Calculated properties

bare Mo(110) versus amorphous SiO2 with 4.1 OH per nm², initial uptake of Mo(C6H6)2 after the inhibitor aniline (100 Pa; a layer with a one-molecule gap in each cell wherever it stays), precursor at 10 Pa by transition-state theory on r²SCAN+rVV10 (no better than guessing on published processes) (remark: this method missed its lab check on sticking probabilities; first steps on ideal surfaces, not a film's selectivity; one patch of a glass that a learned potential made; the limits are for a further step that takes 1 s or no time; the slab has a lower form; this approach missed its lab check on selectivity; uptake on SiO2 may be too low) → minimum log10 ratio of the uptake rate on Mo(110) to that on SiO₂ at 150 °C 4.4, minimum log10 ratio of the uptake rate on Mo(110) to that on SiO₂ at 250 °C 4.4, minimum log10 ratio of the uptake rate on Mo(110) to that on SiO₂ at 350 °C 4.4, upper bound of log_10(r_Mo(110)/r_SiO₂), r = uptake rate, at 150 °C 7.3, upper bound of log_10(r_Mo(110)/r_SiO₂), r = uptake rate, at 250 °C 9.4, upper bound of log_10(r_Mo(110)/r_SiO₂), r = uptake rate, at 350 °C 10.7